Calculations on rhombohedral BiGaGeTe4 in R3m ((0001)-plane biaxial strain: -2%) with rev-vdW-DF2 yield an average volume per atom of 29.1 A^3/atom.
With r2SCAN, we obtain for Mn5FeSn2 in Amm2 (at 15 GPa) (remark: doubtful) a DOS near EF (about ±0.2 eV) of 0.677 states/eV per atom and a spin polarisation near the Fermi level of 11.01 %.
Calculations on monoclinic Al6As6GaP in Cm with AM05 yield a directional harmonic mean hole mass ⟨1/mh*⟩⁻¹ of 0.231 m_0.
With LDA, we obtain for trigonal Ga2Ge2LiMg in P3m1 (strained +4.5% in shear between [0001] and [1-100]) a DOS near EF (about ±0.2 eV) of 0.295 states/eV per atom.
Calculations on hexagonal N4NbTaZr2 in P-6m2 with PBEsol yield an elastic stiffness c33 of 598.6 GPa and an elastic stiffness c44 of 146.4 GPa.
Calculations on tetragonal FeO6Pb2Tl2 in I4/mmm with r2SCAN (remark: doubtful: it includes the strain energy of another functional's geometry) yield a formation enthalpy of -0.96 eV/atom.
Calculations on tetragonal CHfNTi in P4/mmm with optB88-vdW yield an average volume per atom of 11.1 A^3/atom.
Calculations on BaCaVO4 in I4mm with r2SCAN+rVV10 yield a magnetic moment of 0.14 μB/atom.
With PBE, we obtain for trigonal MoN2W in P3m1 ((0001)-plane biaxial strain: +0.75%) (remark: doubtful) a strain energy of 2.071 meV atom⁻¹.
With rSCAN, we obtain for PbCaSb4O12 in P-31m a calculated minimum direct band gap of 3.345 eV.
Calculations on rhombohedral Al4AsP3 in R3m with HSEsol yield a calculated minimum direct band gap of 2.951 eV.
With rVV10, we obtain for tetragonal CoFe2Pd in P4/mmm (at the lattice parameters of Fe2CoNi) a calculated band gap Eg of 0.00 eV.